tetragonal Al2 Ga1 In2 N5 in I-4m2 / DD-r2SCANH / computed largest eigenvalue gap in the neighborhood of the Fermi level 2.481 eV / computed energy separation between the highest filled and lowest empty states 2.481 eV
orthorhombic Ti1 W3 in Immm, (010)-oriented surface, thickness t = 4.4 Å / r2SCAN+SOC / computed energy gap 0.00 eV
Mg2Ir2LiZn3 in C222 / TM (remark: doubtful: the cell and its end members may not have kept one structure) / formation energy referenced to the I4/mmm phases of MgIrZn2 and MgIrLi2 -18.15 meV/atom
Fe4IrAl5, (110) film, about 8 Å thick / HSE12 (remark: doubtful) / work function 4.74 eV
trigonal Mg1 Te4 Zn3 in P3m1, (11-20)-oriented surface, thickness t = 4.3 Å / r2SCAN / valence band maximum below the vacuum level 5.97 eV
ZrTi4Ir in C2/m, (010) surface, 4.5 Å film / HSE06 / computed energy gap 0.00 eV
orthorhombic Al2 Ba1 Mg1 Si1 in Imm2, (100)-oriented surface, thickness t = 9.0 Å / rev-vdW-DF2 / work function 3.30 eV
trigonal Mo3 P7 Ta2 W2 in P3m1, Hf_W (site 1 of 2), 1 out of 8 / r2SCAN / near-Fermi-level density of states (DOS, window half-width ≈ 0.4 eV) 0.337 states/eV per atom
monoclinic Ni1 Si8 Ti4 Zr3 in Pm, neutral V_Zr (site 2 of 3), 32-atom host supercell / optB88-vdW / near-Fermi-level density of states (DOS, window half-width ≈ 0.4 eV) 0.526 states/eV per atom
K2NiF4-type Sr2SnO4 in I4/mmm / HSE06+BSE / refractive index at 589 nm including excitonic effects 2.036
NiAgCu2 in R-3m / EAM (force field) / volume per atom 13.4 Å^3/atom
tetragonal Ca1 Cu2 Zr1 in P4/mmm, neutral V_Cu, 32-atom host supercell / r2SCAN / average outward movement of the atoms coordinating the defect site -0.036 Å / maximum displacement of a host atom from its unrelaxed position 0.051 Å
monoclinic As1 Ga4 In3 Sb6 in Cm, S_Sb (site 1 of 6), 1 out of 18 / r2SCAN / unit cell dimension a 7.626 Å / lattice parameter b 4.418 Å / c-axis length 25.39 Å / avg. dopant–NN distance (4 neighbors) 2.619 Å / per-atom volume change ΔV/V0 -0.889 %
orthorhombic Ir5 Rh4 in Immm, (001)-oriented surface, thickness t = 17.1 Å / HSE06 / computed energy gap 0.00 eV
Co2Ni3As2, (010) film, about 11 Å thick (on the ordered crystal's own axes), with Mn for the outermost Co / PBEsol+DMFT / maximum long-time d-shell magnetic moment in the paramagnetic phase 3.588 μ_B / max. instantaneous d moment 3.723 μ_B
trigonal Cu3 Ni2 Pt1 in P3m1 / MACE-MPA-0 (machine-learned potential) / incompressibility 166 GPa